Calculated properties

## Fe4CoSi [P4/mmm, tetragonal]
r2SCAN meta-GGA results
total magnetic moment per atom: 0.00 Bohr magnetons per atom